SiF4 adsorbed on bare amorphous InGaZnO4 (coverage 0.86 per nm², intact) was studied in r2SCAN+rVV10 (remark: one small patch, and a learned potential made the glass), where its shortest bond from adsorbate F to surface In equals 2.30 Å, its shortest bond from adsorbate F to surface Ga equals 2.10 Å, its shortest bond from adsorbate F to surface Zn equals 1.99 Å, its shortest bond from adsorbate Si to surface O equals 1.76 Å and its largest change in Si-F bond length on adsorption equals 0.183 Å.